Simulation summary

## Co4CuAg5Al4 (space group P-1)
DFT-PBEsol results
remark: doubtful: the cell and its end members may not have kept one structure
formation energy referenced to the C2/m phases of Co2Ag3Al2 and Co2Cu3Al2: 31.64 meV atom⁻¹